| compound | system | method | remark | energy relative to the N adatom [eV] |
|---|---|---|---|---|
| interstitially dissolved N in the subsurface region of Ti5Si3(0001) terminated by Si and Ti | least strongly bound atom of the N adlayer (10.4 nm⁻², 5 per cell), lowest-energy site at a depth of 2.15 to 4.3 Å, other adatoms remaining on the surface | RPBE on rescaled rev-vdW-DF2 geometries | the same calculation in rev-vdW-DF2 missed its lab check on pure metals; metastable, as a structure with one of the layer's atoms under the surface lies lower; reference state: metastable, as a structure with one of the layer's atoms under the surface lies lower | -2.93 |
| subsurface interstitial N under the Si-terminated MnP-type RhSi(011) surface | axes b < a < c, the most weakly bound atom of an adsorbed layer of 5.1 N atoms/nm² (4 per cell), with the others left on the surface, most stable site up to 2.15 Å deep | BEEF-vdW on rescaled rev-vdW-DF2 geometries | the same calculation in rev-vdW-DF2 missed its lab check on pure metals; reference state: metastable, as a structure with another adatom moved lies lower | 0.58 |
| N absorbed interstitially below the stepped Ru(10-15) surface | least strongly bound atom of the N adlayer (4.9 nm⁻², 5 per cell), lowest-energy site at a depth of 2.15 to 4.3 Å, other adatoms remaining on the surface | BEEF-vdW on rescaled rev-vdW-DF2 geometries | the same calculation in rev-vdW-DF2 missed its lab check on pure metals | 2.53 |